First-principles data

CHGNet 0.3.0 (machine-learned potential) run on Hf₃BN₂ (space group Immm, orthorhombic), ε_biax = -1.5% in the (001) plane finished: energy relative to the unstrained cell = 5.222 meV/atom, mean in-plane stress, positive in tension = -4.722 GPa
DFT-r2SCAN run on ordered GaSe₀.₇₅S₁.₂₅ (space group P1, triclinic), ε_biax = -1.2% in the (001) plane finished: energy relative to the unstrained cell = 1.186 meV/atom, mean in-plane stress, positive in tension = -0.642 GPa